NaRaIrH6 [F-43m, no. 216], (110) face, 5.6 Å slab
functional: r2SCAN
electron affinity: 0.88 eV

Mg2Cd2SeTe3 [R3m, no. 160], neutral Te monovacancy (V_Te) (site 3 of 3), 32-site supercell, all Δμ = 0 relative to the elemental phases
functional: HSE06
formation energy: 3.01 eV

FeCo3Pt4Ni6 [Pm, no. 6]
functional: r2SCAN
density of states within about 0.4 eV of the Fermi level: 0.970 states/eV per atom
spin polarisation near the Fermi level: -68.77 %
largest spin moment on one atom: 3.114 μB

Pt6Ag2Zn [Fmmm, no. 69]
functional: LDA
remark: doubtful: it includes the strain energy of another functional's geometry
formation energy: -0.07 eV/atom

Ta7Mo [I4/mmm, no. 139], (100) face, 4.6 Å slab
functional: r2SCAN
density of states within about 0.2 eV of the Fermi level: 1.330 states/eV per atom

CaNiAgGe [P4/nmm, no. 129], (100) face, 7.9 Å slab
functional: PBEsol
surface energy: 0.86 J/m2

HgZn2S2Te [P3m1], neutral S-on-Hg antisite, 24-atom cell
functional: r²SCAN+D3(BJ)-ATM
remark: doubtful: the moment doesn't fit the electron count, so bands are partly filled on this k-mesh
net spin moment of the cell: 0.699 μB
largest spin moment on one atom: 0.209 μB

CaAu2GaAl [P4/nmm, no. 129], neutral Al monovacancy (V_Al), 30-atom host supercell
functional: r²SCAN+D3(BJ)
density of states within about 0.4 eV of the Fermi level: 0.410 states/eV per atom

CoPt4Ni4 [I4/mmm, no. 139]
functional: PBEsol
density of states within about 0.2 eV of the Fermi level: 1.446 states/eV per atom
spin polarisation near the Fermi level: -56.79 %
shear modulus (Hill average): 95.61 GPa
Young's modulus (Hill average): 253.5 GPa
elastic constant C11: 393.2 GPa
elastic constant C12: 151.2 GPa

Rb2KNb3O9 [P3m1, no. 156]
functional: MACE-MPA-0 (machine-learned potential)
formation energy: -2.55 eV/atom

TiTaPtAl3 [Amm2], Ni substituting for Pt, 1 in 6
functional: HSE06
density of states within about 0.4 eV of the Fermi level: 0.331 states/eV per atom

Y3PdPtCd4 [Cm, no. 8]
functional: PBEsol
volume: 22.2 Å³/atom